AgGaSeTe (I212121, orthorhombic), point defect As_Te, substitution level 1/8 by DFT-HSE06 (remark: doubtful: it includes the strain energy of another functional's geometry) → substitutional energy 1.4 eV
monoclinic ZnP2, point defect B_P (site 4 of 4), substitution level 1/16 by DFT-PBEsol (remark: doubtful) → substitutional energy 2.3 eV
UReB4 (Cmmm), Hf substituting for U, 1 in 4 by DFT-PBEsol → substitutional energy -0.1 eV
Au6Cu5 (Immm, orthorhombic), point defect Ag_Au (next to 5 Au and 6 Cu), substitution level 1/18 by DFT-HSE06 (remark: doubtful: it relaxed to a cell whose proportions differ from the given one's by over 8%) → substitutional energy 0.2 eV
ZrTaS2Te2 (P3m1, trigonal), vanadium substituting for Ta, substitution level 1/4 by rVV10 → substitutional energy -0.2 eV
HfZr3N4 (P4/mmm, tetragonal), point defect P_N (next to 6 Zr), substitution level 1/16 by SevenNet-0 (machine-learned potential) → substitutional energy 2.6 eV
InGaPAs (P2, monoclinic), point defect Pb_In (site 1 of 2), substitution level 1/6 by DFT-PBEsol (remark: doubtful) → substitutional energy 1.3 eV
Ba3SrPt2O9 (P-3m1, trigonal), point defect Ca_Ba (9-fold site), substitution level 1/6 by vdW-DF-cx (remark: doubtful: it includes the strain energy of another functional's geometry) → substitutional energy 1.1 eV